First-principles data

Sn incorporated on the In sublattice (Sn(In)) (site 4 of 4) in ScIn4N5 (space group Cm, monoclinic) (1 in 12) was studied in r2SCAN, where its unit-cell parameter a equals 11.66 Å, its b equals 3.528 Å, its unit-cell parameter c equals 8.621 Å, its average distance from the impurity site to the 4 nearest atoms equals 2.095 Å and its ΔV_atom/V_atom equals 0.399 %.
Experiment gives CdSe (F-43m) a = 6.05 Å (sphalerite, 298 K). Within r2SCAN, zinc-blende cadmium selenide is found to have a unit-cell parameter a of 6.133 Å.
B incorporated on the N sublattice (B(N)) in delta-tungsten mononitride (12.5% B) was studied in r2SCAN, where its unit-cell parameter a equals 2.879 Å, its unit-cell parameter c equals 2.865 Å, its average distance from the impurity site to the 6 nearest atoms equals 2.195 Å and its ΔV_atom/V_atom equals 0.988 %.
Co incorporated on the Ni sublattice (Co(Ni)) in NiBiAsO5 (space group P-1, triclinic) (1 in 4) was studied in HSE06, where its unit-cell parameter a equals 5.277 Å, its b equals 6.762 Å, its unit-cell parameter c equals 6.876 Å, its average distance from the impurity site to the 6 nearest atoms equals 2.116 Å and its ΔV_atom/V_atom equals 0.587 %.
Within r2SCAN, N incorporated on the O sublattice (N(O)) (next to 2 Hf and 1 Ti) in hafnium titanate (space group P-42_1m, tetragonal) (1 in 16) is found to have a unit-cell parameter a of 4.730 Å, a unit-cell parameter c of 6.191 Å, an average distance from the impurity site to the 3 nearest atoms of 2.089 Å and a ΔV_atom/V_atom of 1.119 %.
Within r2SCAN, AlPd11Sn4 (space group P4/mmm, tetragonal) (middle pair) is found to have a unit-cell parameter a of 8.161 Å, a unit-cell parameter c of 7.727 Å and a shortest Al–Al distance of 3.863 Å.
Within PBEsol, P incorporated on the As sublattice (P(As)) (next to 2 Hf and 4 La) in La4HfAs5 (space group I4, tetragonal) (1 in 15) is found to have a unit-cell parameter a of 9.362 Å, a unit-cell parameter c of 5.986 Å, an average distance from the impurity site to the 6 nearest atoms of 2.931 Å and a ΔV_atom/V_atom of -0.146 %.
Cd4Zn2SeTe5 (space group P1, triclinic) was studied in r2SCAN, where its unit-cell parameter a equals 4.459 Å, its b equals 7.363 Å and its unit-cell parameter c equals 11.84 Å.
Within r2SCAN+D3(BJ), Si substituting for Se in cinnabar-type HgSe (space group P3221) (1 in 12) is found to have a unit-cell parameter a of 4.286 Å, a unit-cell parameter c of 9.675 Å, an average distance from the impurity site to the 2 nearest atoms of 2.462 Å and a ΔV_atom/V_atom of -2.253 %.
Within PBEsol, GeSnSTe (space group Cm, monoclinic) is found to have a unit-cell parameter a of 7.133 Å, a b of 4.115 Å, a unit-cell parameter c of 13.84 Å, a volumetric mass density of 5.826 g/cm^3, a mean nearest-neighbour distance of 2.794 Å and an average nearest-neighbor distance around S (CN = 6) of 2.865 Å.
C incorporated on the N sublattice (C(N)) (site 2 of 2) in Ti4ZnN3 (space group P6_3/mmc, hexagonal) (5.56% C) was studied in r2SCAN, where its unit-cell parameter a equals 2.996 Å, its unit-cell parameter c equals 23.17 Å, its average distance from the impurity site to the 6 nearest atoms equals 2.089 Å and its ΔV_atom/V_atom equals 0.387 %.
Br incorporated on the O sublattice (Br(O)) in rutile (titanium dioxide) (1 in 32) was studied in r2SCAN, where its unit-cell parameter a equals 4.682 Å, its unit-cell parameter c equals 2.972 Å, its average distance from the impurity site to the 3 nearest atoms equals 2.439 Å and its ΔV_atom/V_atom equals 4.279 %.